Simulation summary

wurtz-stannite Cu₂MgSiS₄(110)/orthorhombic ZnSiN₂(100) interface by r²SCAN+rVV10 -> work of separation 1.03 J/m², shortest distance across 1.88 Å, interface dipole 0.17 eV
Ir3Y on amorphous ZrO2 by r2SCAN (remark: a learned potential made the glass) -> work function of the parted electrode 3.299 eV, unrelaxed work of separation 3.227 J/m²
MoRh₃/AlN(0001) by r²SCAN with HSE06 band edges (remark: this method failed its lab check) -> electron barrier 3.27 eV, hole barrier 2.34 eV
V₃Si/Si(110), with S segregation by r²SCAN with HSE06 band edges (remark: this method failed its lab check) -> electron barrier 0.36 eV, hole barrier 0.76 eV
Ru₂Si/Si(001), with S segregation by r²SCAN with HSE06 band edges (remark: this method failed its lab check) -> electron barrier 0.60 eV, hole barrier 0.52 eV
amorphous Si0.6Ca0.4O1.6 on Si3Ge by dielectric-dependent PBE0 (remark: a learned potential made the glass; this method failed its lab check) -> calculated insulator gap 7.885 eV
FeB₄/Si(110) by r²SCAN with HSE06 band edges (remark: this method failed its lab check) -> electron barrier 0.50 eV, hole barrier 0.62 eV
R-3m YOF(01-12) on Fm-3m Ag(111) by r²SCAN+rVV10 (remark: this method missed its lab check) -> static permittivity of the film along the normal 12.0
GaAs₀.₉₃₇₅P₀.₀₆₂₅/In₀.₁₂₅Ga₀.₈₇₅As₀.₆₂₅P₀.₃₇₅ heterojunction, coherently strained to (001)-oriented GaAs by HSE06 + SOC -> electron barrier from the first layer into the second 0.030 eV, hole barrier from the first layer into the second 0.102 eV, calculated first layer's gap 1.354 eV, calculated second layer's gap 1.486 eV
Ag(111)/Ga₂O₃(100) (β-gallia structure) by r²SCAN+rVV10 with HSE06 band edges -> electron barrier 0.49 eV
PtSi/Si(110), with Mg segregation by r2SCAN -> interface energy 0.49 J/m²
rhombohedral KHoS₂(0001)/orthorhombic Ag₃PS₄(100) interface by r²SCAN+rVV10 -> work of separation 0.79 J/m², shortest distance across 2.52 Å, interface dipole -3.31 eV